Calculated properties

CoAuF₆, V_F (q = 0) (site 2 of 3) in a sheet, 32-atom host supercell, chemical potentials taken from the elemental phases | HSE06 (remark: doubtful: it includes the strain energy of another functional's geometry) | formation energy: 2.19 eV
rhombohedral Y₈SiSe₃S₄ (R3̄m), Yᵢ (q = 0), 32-atom host supercell, chemical potentials taken from the elemental phases | vdW-DF3-opt1 (remark: doubtful: it includes the strain energy of another functional's geometry) | formation energy: 4.93 eV
HfMoSi (Pnma), neutral C interstitial, 24-atom cell, from the pure elements | PBEsol | formation energy: 1.27 eV
orthorhombic Sn₃CuBa₂ (Fmmm), V_Ba (q = 0) (next to 4 Cu and 8 Sn), 24-atom host supercell, chemical potentials taken from the elemental phases | PBEsol | formation energy: 3.32 eV
rhombohedral YB (R3̄m), V_B (q = 0), 28-atom simulation cell, B-rich chemical potentials | AM05 (remark: doubtful: it includes the strain energy of another functional's geometry) | formation energy: 2.60 eV
tetragonal Ga₅IrZr (P4/mmm), V_Ir (q = 0), 28-atom host supercell, chemical potentials taken from the elemental phases | HSE06 (remark: doubtful: it includes the strain energy of another functional's geometry) | formation energy: 2.26 eV
orthorhombic InZn₃Hf₂ (Fmmm), In_Hf (q = 0) (next to 2 Hf, 2 In and 10 Zn), 36-atom host supercell, chemical potentials taken from the elemental phases | r²SCAN | formation energy: 1.31 eV
CsCrVCl6 (P312), neutral Cl vacancy, 27-atom cell, from the pure elements | r2SCAN+rVV10 | formation energy: 3.13 eV